HSE06 predicts that a neutral ruthenium interstitial in RuTlTeO$_{6}$ in P312 (relative to the pure elements, supercell of 27 atoms) (remark: doubtful: it includes the strain energy of another functional's geometry) has a formation energy of 1.09 eV.
HSE06 gives a neutral Au-on-Y antisite in Mg3Y3Au2Ga in P-62m (27-atom cell, from the pure elements) (remark: doubtful: it includes the strain energy of another functional's geometry) a formation energy of 1.31 eV.
mBEEF predicts that a neutral S vacancy in Pb2STe in P-1 (32-atom cell, from the pure elements) (remark: doubtful: it includes the strain energy of another functional's geometry) has a formation energy of 1.96 eV.
mBEEF gives a neutral vacancy (site 3 of 4) in Al in P31m (relative to the pure elements, supercell of 54 atoms) a formation energy of 0.61 eV.
HSE06 gives the neutral scandium vacancy (site 1 of 2) in Sc$_{3}$ZrGa$_{12}$ in P4/mmm (relative to the pure elements, supercell of 32 atoms) (remark: doubtful: it includes the strain energy of another functional's geometry) a formation energy of 2.48 eV.
MS1 gives neutral antisite hafnium on the platinum sublattice (site 1 of 5) in ScHf$_{3}$Pt$_{12}$ in P4/mmm (relative to the pure elements, supercell of 32 atoms) (remark: doubtful: it includes the strain energy of another functional's geometry) a formation energy of 1.04 eV.
LDA gives neutral antisite indium on the arsenic sublattice (next to 1 Ga and 3 In) in In$_{3}$Ga$_{4}$P$_{4}$As$_{3}$ in R3m (relative to the pure elements, supercell of 42 atoms) (remark: doubtful: it includes the strain energy of another functional's geometry) a formation energy of 1.85 eV.
PBEsol gives neutral antisite boron on the manganese sublattice in Mg$_{2}$MnIr$_{5}$B$_{2}$ in P4/mbm (relative to the pure elements, supercell of 40 atoms) (remark: not the ground state) a formation energy of 0.43 eV.
r2SCAN gives a neutral Si vacancy (site 5 of 9) in WCo4NiSi9 in R3m (45-atom cell, from the pure elements) a formation energy of 2.53 eV.
HSE06 predicts that neutral hydrogen at an interstitial site in BaPdN in P4$_{2}$/mmc (relative to the pure elements, supercell of 24 atoms) (remark: doubtful: it includes the strain energy of another functional's geometry) has a formation energy of 0.35 eV.
LDA gives a neutral aluminum interstitial in PuAl$_{3}$ in Pm$\bar{3}$m (Pu-rich limit, 32-atom supercell) a formation energy of 1.02 eV.
MS-PBEl predicts that a neutral S vacancy (site 1 of 3) in NbW3S3Se5 in P3m1 (36-atom cell, from the pure elements) (remark: doubtful: it includes the strain energy of another functional's geometry) has a formation energy of 3.29 eV.
GAM predicts that a neutral germanium interstitial in GeSi$_{2}$ in P6$_{3}$/mmc (Si-rich limit, 36-atom supercell) (remark: doubtful: it includes the strain energy of another functional's geometry) has a formation energy of 2.75 eV.
HSE06 predicts that neutral antisite iridium on the scandium sublattice (site 2 of 3) in Sc$_{5}$Ir$_{6}$Sn in C2/m (relative to the pure elements, supercell of 24 atoms) (remark: doubtful: it includes the strain energy of another functional's geometry) has a formation energy of 3.71 eV.
PET-OMat-S (machine-learned potential) predicts that a neutral Zn vacancy in Y5Zn2Bi in I4/mcm (32-atom cell, from the pure elements) has a formation energy of 1.49 eV.
PET-OMAD-S (machine-learned potential) predicts that a neutral I vacancy (next to 1 In and 5 Tl) in Tl3In2I5 in C2/m (30-atom cell, from the pure elements) has a formation energy of 2.19 eV.